Calculated properties

1. monoclinic ZrO₂, Ca_Zr–Cl_O pair, charge -2, spin 1/2, on the O site with 3 Zr at a mean 2.09 Å, about C1 symmetry, nucleus: O with 4 Zr at 2.13 to 2.23 Å, 2.16 Å from the atom with the most spin: DD-PBE0 on HSE06 geometries Fermi contact hyperfine coupling a_iso of ¹⁷O 0.27 MHz, ¹⁷O anisotropic hfi parameter (A∥ − a)/2 -2.78 MHz, CQ(¹⁷O) -1.00 MHz, atomic spin population (Voronoi partitioning) 0.038 electrons